{"compound": "Ba3Si2", "space_group": "P4_32_12, no. 96", "method": "GGA-PBEsol", "remark": "doubtful", "effective mass of electrons [mₑ]": 1.09}
{"compound": "La2F3Br3", "space_group": "P-6, no. 174", "method": "GGA-PBEsol", "c33 [GPa]": 104.2, "c44 [GPa]": 6.72}